DFT results

| Formula | Space group | Functional | Remark | Formation energy [eV per atom] |
|---|---|---|---|---|
| TiVO4 | Pnc2, no. 30 | r2SCAN | doubtful: it includes the strain energy of another functional's geometry | -2.95 |
| K2AuMnF6 | Fm-3m | PBEsol | - | -2.14 |
| PbVNAs | P3m1, no. 156 | PBE | - | -0.16 |
| KBiO2 | R-3m, no. 166 | r2SCAN | - | -1.37 |